| compound | case | method | remark | ⁶⁷Zn quadrupole coupling constant (C_Q) [MHz] | η (EFG) |
|---|---|---|---|---|---|
| indium zinc oxide (amorphous, 1 In per 3 Zn) | Zn atom (with a share of the trapped electrons; neighbours O at 1.95, 2.02 and 2.12 Å; nearest metal Zn at 2.48 Å; 1.62 Å from the defect) at an O vacancy (charge 0; the missing O was bonded to 4 Zn; nearest metals Zn at 1.6 Å, Zn at 1.8 Å, Zn at 1.9 Å, Zn at 2.1 Å and Zn at 3.5 Å) | LAK on r²SCAN geometries | such values missed their lab check; a learned potential made the glass | 21.9 | 0.54 |